Simulation summary

Formula  Symmetry  Method  Result
Pd6 Sb1 V1  P4/mmm  DFT-r2SCAN  mean Bader basin volume (V) 10.3 Å³; mean Bader basin volume (Pd) 16.0 Å³; mean Bader basin volume (Sb) 17.1 Å³
ZrTa5C6  C2/m  DFT-r2SCAN  reflectance (450 nm) 27 %; reflectance (550 nm) 47 %; reflectance (633 nm) 65 %; reflectance (650 nm) 66 %